DFT (PBEsol) run on GaSn₇Si₆Ge₁₀ [P1], far pair (remark: doubtful) finished: DOS within ~0.4 eV of E_F = 0.125 states/eV per atom
HISS run on Cs2V5O13 [I4mm] (remark: doubtful) finished: calculated widest band gap in the vicinity of the Fermi level = 3.307 eV
HSE06 hybrid DFT run on Zr2Ge3SiN8 [Imm2], neutral Ge vacancy (4-fold site), 28-atom cell, from the pure elements (remark: doubtful: it includes the strain energy of another functional's geometry) finished: formation enthalpy = 7.36 eV
DFT-LDA run on Rb₂ZrF₆ [P3̄m1], Cl at the F position, 1 in 18 (remark: doubtful: it includes the strain energy of another functional's geometry) finished: substitutional energy = 2.54 eV
HSE06 hybrid DFT run on TiBr2I [Cmcm], Sn substituting for Ti, 1 in 8 (remark: doubtful: the cells may be in different spin or electronic states, so their differences needn't come from the stated change) finished: M_tot per cell = 3 Bohr magnetons, largest atomic spin magnetic moment = 0.925 Bohr magnetons
PET-OMat-S (machine-learned potential) run on Sc₇Rh₂Se₂ [Imm2] finished: ΔE_f = -0.98 eV/atom
HSEsol run on Hf₂Nb₂Zn(110) surface [I4/mmm], 7.0 Å film finished: DOS within ~0.2 eV of E_F = 0.569 states/eV per atom
optPBE-vdW run on SnSi4C2Ge3 [Cm] finished: DOS within ~0.4 eV of E_F = 0.151 states/eV per atom
r2SCAN+SOC run on Ti4Cu3Al [P4mm], Mo substituting for Ti (site 2 of 4), 1 in 16 finished: DOS within ~0.4 eV of E_F = 0.585 states/eV per atom
DFT (PBEsol) run on Ti₄GaGe₇ [C2], neutral Ga vacancy, 48-atom cell finished: DOS within ~0.4 eV of E_F = 0.368 states/eV per atom
DFT-LDA run on Cd5S4Se [I-4], (100) surface, 4.6 Å film finished: E_vac − E_VBM = 6.03 eV
mBEEF run on Zr2InN [P21/m] finished: DOS within ~0.4 eV of E_F = 0.511 states/eV per atom
DFT (PBEsol) run on Ba₂Au₃Sn₄As [P4̄m2], neutral antisite Au on the Sn sublattice (site 1 of 3), 30-atom cell, from the pure elements (remark: doubtful) finished: formation enthalpy = 0.78 eV
rVV10 run on ZrTe₃ [P2₁/m], Br at the Te position (site 3 of 3), 1 in 24 finished: substitutional energy = -1.10 eV
r2SCAN+SOC run on Hf4SnGe [P4/mcc] finished: DOS within ~0.4 eV of E_F = 0.433 states/eV per atom
SevenNet-0 (machine-learned potential) run on Hf₄AuGaN₂ [P6̄m2], Fe at the Ga position, 1 in 4 finished: substitutional energy = 2.09 eV
r2SCAN meta-GGA run on Ru₂CuAl₃ [Pmma] finished: lattice constant a = 4.158 angstrom, unit cell dimension b = 3.010 angstrom, unit-cell edge length c = 12.64 angstrom, theoretical density = 7.275 g/cc, avg. NN distance r_NN = 2.533 angstrom, shortest interatomic distance = 2.502 angstrom
HSEsol run on Rh₅NiIn₆(001) surface [P2/m], 6.8 Å film (remark: doubtful: the k-mesh, or the interpolation on it, may be too coarse) finished: work function φ = 4.77 eV
HSE06 hybrid DFT run on Y₃Rh₂AgIn₃ [P31m] finished: DOS within ~0.4 eV of E_F = 0.497 states/eV per atom
HSE06 hybrid DFT run on Ga₅As₂Sb₃ [I4̄m2], Sn at the Sb position (site 2 of 2), 1 in 9 finished: calculated widest band gap in the vicinity of the Fermi level = 0.454 eV, calculated E_LUMO − E_HOMO = 0.000 eV
r2SCAN meta-GGA run on Sr₂RuNbO₆ [Fm3̄m], Pd at the Ru position, 1 in 4 finished: lattice constant a = 7.985 angstrom, average distance from the dopant site to its 6 nearest neighbors = 2.029 angstrom, per-atom volume change ΔV/V_0 = 0.716 %
rVV10 run on Bi₅SbS₃Te₆ [Cm], 2D sheet, 2 layers (remark: doubtful) finished: conduction band minimum below the vacuum level = 4.70 eV
DFT (PBEsol) run on Mg₂Ru₂P [P4/mbm] finished: DOS within ~0.2 eV of E_F = 0.322 states/eV per atom, modulus of rigidity (Hill average) = 62.78 GPa, E_Hill = 164.4 GPa, C11 = 275.8 GPa, C12 = 192.3 GPa, C13 = 61.06 GPa
TM run on NbW₄S₅Se₅ [Cm] (remark: doubtful: it includes the strain energy of another functional's geometry) finished: ΔE_f = -0.82 eV/atom